[HSE06 (relaxed in HSE06)] a-Sn-Zn-O (Sn:Zn = 1:1) containing an H_i defect, N = 155 atoms, sample 1, EF − E_CBM = 0, with respect to ½H2 (remark: a learned potential made the glass; not checked against measurements; includes a lasting rearrangement of the glass): defect formation energy at the lowest-energy site (q = -1, OH beside two trapped electrons) = -0.41 eV